Simulation summary

[optB88-vdW] Ge3Si (P3m1), (11-20) surface, 4.0 Å film, hydrogen-capped: ionization energy = 5.7 eV
[DFT (PBEsol)] Zr3N2 (R-3c): density of states within about 0.4 eV of the Fermi level = 0.456 states/eV per atom
[PBE0] orthorhombic AsKMg (No. 59), neutral K vacancy defect, under -3% of biaxial strain in the (100) plane (on the ordered crystal's own axes), 24-atom cell: computed gap between filled and empty levels = 0.000 eV
[DFT (PBEsol)] trigonal Cl2CsRb (No. 164): volume = 38 Å³ per atom
[SevenNet-l3i5 (machine-learned potential)] orthorhombic HfO4Sn (No. 65): formation energy = -2.6 eV per atom
[PBE+D3(BJ)] rhombohedral Ga5In2P7 (No. 160): computed widest gap near the Fermi level = 0.791 eV, computed gap between filled and empty levels = 0.791 eV
[SevenNet-l3i5 (machine-learned potential)] trigonal CdMn3Te6Zn2 (No. 149) (remark: not the ground state): bulk modulus = 46 GPa
[PBE+D3] cubic AlCuGa (No. 216), neutral Ga vacancy defect, 24-atom cell, from the pure elements (remark: doubtful: it includes the strain energy of another functional's geometry): formation energy = 1.8 eV
[HSEsol] scheelite-type NaO4Re, N substituting for O, 6.25% N: computed widest gap near the Fermi level = 2.225 eV, computed gap between filled and empty levels = 1.834 eV, net spin moment of the cell = 1 μB, largest spin moment on one atom = 0.534 μB
[r²SCAN+D3(BJ)] monoclinic In6S3Se2Te (No. 8), atomically thin sheet, 1 layer (remark: doubtful: it includes the strain energy of another functional's geometry): cleavage energy = 0.2 J/m²
[DFT-LDA] tetragonal B2HfTa (No. 123), (110) facet, 7.0 Å film: work function = 5.1 eV
[PBE+D3(BJ)] trigonal Ga2InSb3 (No. 156), neutral Sb vacancy defect (next to 3 Ga and 1 In), 24-atom cell, from the pure elements (remark: doubtful: it includes the strain energy of another functional's geometry): formation energy = 2.4 eV
[optB88-vdW] monoclinic Mo3Nb2 (No. 12), (100) facet, 13.0 Å film: work function = 4.3 eV
[DFT (PBEsol)] ZrCuSiAs (P4/nmm), (100) surface, 5.5 Å film: surface energy = 1.9 J/m²